DFT results

Ga4NPAs2 [I-4] / GFN1-xTB (tight binding) / mean atomic volume 20 Å3/atom
CrTa3N4 [R-3m] / DFT-PBE (remark: doubtful) / net magnetization 0.3 μB/atom